hexagonal MoSe4W (space group P-6m2), under biaxial strain of +2.4% in the (0001) plane, other dimensions fixed by rev-vdW-DF2 => average electron effective mass 0.75 m₀